V<sub>2</sub>PtC [P6<sub>3</sub>/mmc]
functional: r2SCAN
resistivity times mean free path along worst axis: 20.3 ×10⁻¹⁶ Ω m²

PdCu<sub>6</sub>Ag [P4/mmm]
functional: r2SCAN
unscreened plasma energy of free electrons: 6.54 eV
plasmonic quality −ε1/ε2 at 633 nm: 1.1
sunlight absorbed by an opaque piece: 25 %
daylight through a 10 nm film: 35 %
width of hyperbolic range: 0.00 eV
mean interband ε2 from 800 to 2500 nm: 41

HgFeNpO6 [P42nm]
functional: r2SCAN+U
energy above hull: 115 meV/atom
density: 8.35 g/cm³
formation energy with spin-orbit coupling: -1.879 eV/atom

FeRuRh<sub>2</sub> [P4/mmm]
functional: r2SCAN
mean Bader basin volume (Fe): 10.4 Å³
mean Bader basin volume (Ru): 13.6 Å³
mean Bader basin volume (Rh): 14.7 Å³

Ba2FeHfO6 [Fm-3m]
functional: r2SCAN+U
net moment: 0.00 μB per atom

EuMn<sub>2</sub>Sb<sub>2</sub> [P-3m1]
functional: r2SCAN+U
Curie Weiss temperature: -484 K

SiS2 [I212121]
functional: r2SCAN
bulk over shear modulus: 1.60
longitudinal sound speed: 5.27 km/s
transverse sound speed: 3.08 km/s
mean sound speed: 3.41 km/s
Debye temperature: 365 K
minimum lattice thermal conductivity: 0.82 W/(m K)

AgF3 [Pnma]
functional: r2SCAN
shear modulus: 16.1 GPa
Young's modulus: 35.3 GPa
Poisson ratio: 0.10
density: 4.41 g/cm³
hydrostatic bulk modulus: 13.4 GPa
universal anisotropy index: 2.8

Ni<sub>2</sub>SbTe [P-3m1]
functional: r2SCAN+rVV10
states at the Fermi level per eV per atom of its element (Ni 3d): 0.58
states at the Fermi level per eV per atom of its element (Sb 5s): 0.065
states at the Fermi level per eV per atom of its element (Sb 5p): 0.27
states at the Fermi level per eV per atom of its element (Te 5s): 0.015
states at the Fermi level per eV per atom of its element (Te 5p): 0.63

NbW<sub>2</sub>Mo [F-43m]
functional: r2SCAN
unscreened plasma energy of free electrons: 7.25 eV
lowest plasmon: 10.78 eV
plasmonic quality −ε1/ε2 at 633 nm: 0.18
sunlight absorbed by an opaque piece: 35 %
daylight through a 10 nm film: 20 %
mean interband ε2 from 800 to 2500 nm: 35

Cs<sub>2</sub>O<sub>2</sub> [Immm]
functional: r2SCAN+rVV10
distance to the next valence band: 0.58 eV

CoAl2S4 [Fd-3m]
functional: r2SCAN
mean Bader charge (Co): 0.98 e
mean Bader charge (Al): 2.37 e
mean Bader charge (S): -1.43 e

Au<sub>2</sub>NiAl [P4mm]
functional: r2SCAN
states at the Fermi level: 0.34 per eV per atom

Y<sub>4</sub>AuSe<sub>2</sub>S [P2/m]
functional: r2SCAN
shear modulus: 38.4 GPa
Young's modulus: 98.7 GPa
Poisson ratio: 0.28
density: 6.42 g/cm³
hydrostatic bulk modulus: 76.1 GPa
universal anisotropy index: 1.2

CsKPo [Pnma]
functional: r2SCAN+rVV10
electrons per atom (filled shells, Cs 5p): 6.0
band centre from the valence band top (filled shells, Cs 5p): -8.68 eV
electrons per atom (filled shells, K 3p): 6.0
band centre from the valence band top (filled shells, K 3p): -13.85 eV
electrons per atom (filled shells, Po 6p): 5.3
band centre from the valence band top (filled shells, Po 6p): -0.39 eV

Rb2MnBr4 [I4/mmm]
functional: r2SCAN + spin-orbit coupling
magnetic anisotropy constant: 0.0007 MJ/m³
magnetic anisotropy energy: 0.0010 meV per magnetic atom